First-principles data

Calculations on AcMnIO6 in P312 with r2SCAN yield an O NQCC (absolute value) of 8.57 MHz and a highest O NQR frequency of 2.55 MHz.
Calculations on C14H20N2O2 in P21/c with r2SCAN+rVV10 yield a N NQCC (absolute value) of 5.34 MHz and a highest N NQR frequency of 4.07 MHz.
Calculations on KNpVCl6 in P-31c with r2SCAN+U yield a V NQCC (absolute value) of 0.490 MHz, a highest V NQR frequency of 0.105 MHz, a Vzz at the Cl nucleus of -5.34 ×10²¹ V/m², a ηQ(Cl) of 0.83, a Cl NQCC (absolute value) of 10.6 MHz and a highest Cl NQR frequency of 5.85 MHz.
Calculations on ThGeTe in I4/mmm with r2SCAN+rVV10 yield a Ge NQCC (absolute value) of 103 MHz, a highest Ge NQR frequency of 16.4 MHz, a Vzz at the Te nucleus of -2.61 ×10²¹ V/m² and a ηQ(Te) of 0.00.